Simulation summary

Task: estimate the DFT (PBEsol) result for ordered Al$_{1.25}$In$_{0.75}$O$_3$ (P1).
Answer: energy of mixing from In2O3 and Al2O3 in the Pbcn structure 20.99 meV/atom

Task: estimate the DFT (PBEsol) result for ordered Al$_{0.25}$In$_{1.75}$O$_3$ (P1).
Answer: energy of mixing from In2O3 and Al2O3 in the Pbcn structure 24.79 meV/atom